{"compound": "Ca4LaPd15", "space_group": "P4/mmm", "system": "interstitial H", "method": "r2SCAN meta-GGA", "binding energy for single-H insertion [eV]": 0.56, "volume change on inserting one H atom [Å^3]": 2.8, "change in the cell's net magnetic moment due to a single hydrogen interstitial [μB]": 0.00}
{"compound": "Ba3Ge2Si2Se", "space_group": "Pnma", "system": "neutral Se vacancy", "method": "r2SCAN meta-GGA", "vacancy-induced change in total magnetic moment [μB]": 0.00}
{"compound": "KMo10S26Ti3", "space_group": "P-6, hexagonal", "method": "r2SCAN meta-GGA", "bulk modulus K [GPa]": 25}
{"compound": "OSb6Se2Sn9", "space_group": "Cm, monoclinic", "method": "r2SCAN meta-GGA", "cell volume per atom [Å3/atom]": 29.1}
{"compound": "CN2O2Y2", "space_group": "P-3m1, trigonal", "system": "(10-11) slab", "method": "band alignment in G0W0 (on r2SCAN's bands)", "ionisation energy of the most stable surface (G₀W₀) [eV]": 7.22, "G0W0 electron affinity of the most stable surface [eV]": 1.26}
{"compound": "GdAl23GeSi5O48", "space_group": "P1", "method": "r2SCAN meta-GGA", "remark": "the magnetic order is undecided", "net spin moment [μB/atom]": 0.09}
{"compound": "Ga4GeAs3", "space_group": "P-43m", "system": "(331) surface", "method": "r2SCAN meta-GGA", "surface energy per unit area [J m-2]": 0.76}
{"compound": "Pb2Ru2O7", "space_group": "Fd-3m", "system": "(211) surface", "method": "r2SCAN meta-GGA", "electron work function [eV]": 5.18}